Calculated properties

* InPd4Sb3 (Imm2): vdW-DF-cx (remark: doubtful: it includes the strain energy of another functional's geometry) energy of formation -0.38 eV/atom
* SrMgSe2 (R-3m): PET-MAD-S 1.6 (machine-learned potential) energy of formation -1.89 eV/atom
* LaPdAuSn2 (P21/m): PET-OMat-S (machine-learned potential) energy of formation -0.76 eV/atom
* CaIrO3-type MgGeO3: MACE-MPA-0 (machine-learned potential) energy of formation -2.14 eV/atom; vs observed: MgGeO3 (phase not stated): formation enthalpy -1208.3 kJ/mol, or -2.5046 eV/atom (298 K)
* Mg3RhGa2 (Immm): DFT (r2SCAN) energy of formation -0.36 eV/atom
* Nb3Ga2C (P4132): rVV10 energy of formation -0.40 eV/atom
* La4Co2Sn5 (C2/m): DFT (r2SCAN) energy of formation -0.63 eV/atom
* Mg5TiIr6 (Immm): hybrid DFT (HSE06) (remark: doubtful: it includes the strain energy of another functional's geometry) energy of formation -0.58 eV/atom
* VRhMn2Se8 (P-1): r²SCAN+rVV10 (remark: doubtful: it includes the strain energy of another functional's geometry) energy of formation -0.64 eV/atom
* FeIrB (Fdd2): r²SCAN+rVV10 (remark: doubtful: it includes the strain energy of another functional's geometry) energy of formation -0.17 eV/atom
* Mg2VBr6 (C2/m), two-dimensional crystal, 1 monolayer: PET-OMat-S+D3(BJ) (machine-learned potential) energy of formation -1.48 eV/atom
* As5P3 (P1): HSE06+D3(BJ) (remark: doubtful: it includes the strain energy of another functional's geometry) energy of formation 0.08 eV/atom
* AuCuSnBi (P3m1): DFT (LDA) (remark: doubtful: it includes the strain energy of another functional's geometry) energy of formation -0.05 eV/atom
* Y4SnSbSe2 (P2/m): DFT (LDA) energy of formation -1.51 eV/atom
* Mg3Y4Ru2 (P2/m): hybrid DFT (HSE06) (remark: doubtful: it includes the strain energy of another functional's geometry) energy of formation -0.26 eV/atom
* Zr2ScIr6Co3 (C2/m): PET-OMat-S (machine-learned potential) energy of formation -0.52 eV/atom